We ran RPBE on r²SCAN geometries on potassium replacing titanium in titanium trialuminide (TiAl3) (#139) (rich limits set by the pure elements or spontaneous vacancies, ignoring other compounds) (remark: not checked against measurements) and found that its solution energy (Ti-rich, K from bulk K) is 5.20 eV and its solution energy (Al-rich, K from bulk K) is 3.65 eV.

When the reaction Hf(HCl)(NH2)CpCl* → Hf(NH2)CpCl* + HCl* on Hf/N-terminated HfN(100) is calculated with RPBE//rev-vdW-DF2 (remark: a reactant or product has no intact minimum; the top lies below the separated reactants or products), the activation barrier from the adsorbed reactant is -0.04 eV.

We ran DFT-r2SCAN on chromium diffusion by exchange with a vacancy in Ru-Ti compound RuTi (#221) (on Ru's site, paired with a vacancy of Ru) (remark: not checked against measurements) and found that its solute-vacancy binding energy (positive if they attract) is -0.11 eV.

We ran DD-PBE0 on HSE06 geometries on manganese replacing titanium in rutile titanium dioxide (charge +1, spin 2, about C1 symmetry, nucleus: Ti with 6 O at 1.91 to 2.07 Å, 2.92 Å from the atom with the most spin, mean of 2 alike) (remark: hardly checked against measurements for such a metal; a lower, rearranged state exists) and found that its isotropic ⁴⁷Ti hyperfine coupling a is -1.62 MHz and its axial ⁴⁷Ti hyperfine coupling b (A∥ = a + 2b) is -0.22 MHz.